* NbAu2 in P6/mmm, (11-20) surface, 11.6 Å film: PET-OMat-S (machine-learned potential) E_surf 1.62 J/m2
* SmCoSb2 in No. 129, (100) face, 8.6 Å thick: DFT (PBEsol) E_surf 0.90 J/m2
* TiSiO4 in No. 65, (010) face, 9.4 Å thick: PET-OMAD-S (machine-learned potential) E_surf 1.30 J/m2
* NbSi in No. 198, (001) face, 5.0 Å thick: PET-MAD-S 1.6 (machine-learned potential) E_surf 2.02 J/m2
* Nb3B4 in No. 71, (010) face, 8.2 Å thick: r2SCAN meta-GGA E_surf 3.84 J/m2
* In4N3As in No. 156, (11-20) face, 3.7 Å thick: r2SCAN meta-GGA E_surf 0.65 J/m2
* ScTaN2 in P63/mmc, (11-20) surface, 6.1 Å film: DFT (PBEsol) E_surf 3.09 J/m2
* Nb5V in C2/m, (100) surface, 19.4 Å film: DFT (PBEsol) E_surf 2.46 J/m2
* Cs2AuCuSe2 in C2/m, (010) surface, 5.4 Å film: HSE06 hybrid DFT E_surf 0.16 J/m2
* Sc2InN3 in No. 63, (001) face, 4.5 Å thick: PET-OMAD-S+D3(BJ) (machine-learned potential) E_surf 1.60 J/m2
* Ti2Au2C in No. 166, (10-11) face, 10.5 Å thick: DFT-LDA (remark: doubtful: it includes the strain energy of another functional's geometry) E_surf 2.13 J/m2
* CaNbO3 in No. 62, (100) face, 8.5 Å thick: DFT (PBEsol) E_surf 1.40 J/m2
* SrLaAuSTe2 in No. 63, (010) face, 21.6 Å thick: TM (remark: doubtful: it includes the strain energy of another functional's geometry) E_surf 0.66 J/m2
* Pb2RuBiO6 in No. 14, (001) face, 8.3 Å thick: HSE06 hybrid DFT (remark: not the ground state) E_surf 0.27 J/m2
* SrLaCo in Cmcm, (001) surface, 3.9 Å film: HSE06 hybrid DFT (remark: doubtful: it includes the strain energy of another functional's geometry) E_surf 0.53 J/m2
* Cs2GeSeTe in P21/m, (010) surface, 6.6 Å film: HSE06 hybrid DFT (remark: doubtful: it includes the strain energy of another functional's geometry) E_surf 0.12 J/m2